First-principles data

crystal	symmetry	case	method	D(E) averaged from about 0.4 eV below to about 0.4 eV above E_F [states/eV per atom]
Al1 C2 Ta2 Zr3	P3m1, no. 156	-	DFT (PBEsol)	0.633
N8 Nb5 Ta3	P3m1, no. 156	-	r2SCAN meta-GGA	0.097
Ga2 Pd1 Pt1 Ti2	P-6m2, no. 187	Hg_{Ga} (next to 3 Pd, 2 Pt and 6 Ti), doped with 6.25% mercury	HSE06 hybrid DFT	0.459
Ag1 Ga1 Sn2	P4/mmm, no. 123	Ge_{Sn}, doped with 25% germanium	TM	0.368
KCu4S3	P4/mmm	Ba substituting for K, 1 in 4	r2SCAN meta-GGA	0.437
C2 Hf2 N5 Ti5	C2/m, no. 12	neutral Hf_{Ti} (site 1 of 3), supercell of 42 atoms	r2SCAN+SOC	0.319
Al1 In1 La1	Pnma, no. 62	neutral V_{Al}, supercell of 24 atoms	r2SCAN+D3(BJ)+SOC	0.674
Mo1 S8 Ti1 W2	P3m1, no. 156	vanadium-on-Mo substitution, sublattice concentration 1/4	DFT-LDA	0.206